Simulation summary

compound  system  theory  nearest-neighbour I_ads–Si_surf distance [Å]  minimum Si-Si bond length between adsorbate and surface [Å]  largest I-Si bond length inside the adsorbate [Å]  adsorbate Si–H bond length [Å]
SiHI2 adsorbed on Si-terminated IrSi(011) (axes b < a < c) precovered with 7.6 Si per nm²  1.57 nm² cell  rev-vdW-DF2  2.68  2.38  2.83  1.49